First-principles data

At the DD-PBE0 level, F occupying the oxygen site in amorphous 1:1:4 In-Ga-Zn oxide (at an O site originally bonded to Zn at 1.91 Å, Zn at 1.95 Å, Zn at 1.96 Å, In at 2.18 Å) (remark: a learned potential made the glass; not checked against measurements; one site in one model) shows a Fermi level, counted upwards from the conduction band minimum, at which the ion takes two electrons and parts into a neutral O vacancy and a distant ion (charge +1) of 0.32 eV.
At the r2SCAN+rVV10//rev-vdW-DF2 level, CH3CHO adsorbed on Al-terminated NiAl(100) (remark: the same calculation in rev-vdW-DF2 missed its lab check) shows an E_ad (negative = bound) of -2.68 eV and a reaction energy to form it from the gases CH₄, H₂O and H₂ of 0.19 eV.
According to r2SCAN+rVV10, diamond(100)-(2×1), with one H on each dimer atom, after replacing 15.8 H per nm² by F (1.01 nm² cell) has a broken back-bond count per simulation cell of 0.
At the r²SCAN level, (111) cleavage through a layer of substitutional Si on Ir sites in Ir (iridium) (Fm3̄m) (3.91 Si per nm² or 1 per 4 primitive cells of the plane, neutral cell, cut between atomic planes 2.22 Å apart) shows a rigid-body separation energy E_sep at a crack opening of 0.25 Å of 0.526 J m-2, a rigid-body separation energy E_sep at a crack opening of 0.45 Å of 1.286 J m-2, a rigid-body separation energy E_sep at a crack opening of 0.65 Å of 2.045 J m-2, a rigid-body separation energy E_sep at a crack opening of 0.9 Å of 2.842 J m-2, a rigid-body separation energy E_sep at a crack opening of 1.4 Å of 3.870 J m-2 and a rigid-body separation energy E_sep at a crack opening of 2.2 Å of 4.530 J m-2.
According to binary-encounter-Bethe (BEB) theory on Hartree-Fock orbitals with an ωB97M-V threshold, gaseous W(O)H2 (name: dihydridooxotungsten) (remark: not checked against measurements) has an electron-impact total ionization cross section (TICS) at 10 eV of 0.0249 Å².
At the r2SCAN+rVV10 level, the ligand transfer O* + SF4 → O-SF3* + F*, which hands F to a top Sc atom (originally bonded to 5 O) on clean Sc₂O₃(111) slab with the bixbyite structure (1.67 nm² cell) (remark: the ligand ends on another atom) shows a F–Sc interatomic distance in the final state for the intended bonding pair of 3.69 Å and a new S–O bond length in the product of 1.64 Å.
According to PBE0-D3(BJ)/SMD//B3LYP-D4, the aqueous cleavage of the Si-O bond of SiH2(SiH3)-OH (a cluster model of silicon) by water (helped by H3PO4) (3 further explicit waters, etchant at 1 mol/L, associative path) (remark: this method missed its lab check) has an activation free energy at 25 °C (largest rise from the reactants or any earlier minimum) of 61.2 kJ mol⁻¹ and a log10 of the pseudo-first-order Eyring rate constant per bond in s⁻¹ at 25 °C and 1 mol/L etchant of 2.1.
At the r2SCAN + Kubo-Greenwood on PBEsol geometries level, randomly distributed substitutional C on Si sites in ZrSi₂ (zirconium disilicide) (Cmcm) (5.9 per 100 lattice sites, or 9% of the Si sites, atoms at rest, averaged over directions) (remark: over 15% unsure, as the sampled cells differ) shows a residual resistivity ρ_0 of 100 μΩ cm and a residual electrical resistivity normalized by defect concentration of 17 μΩ cm per % of sites.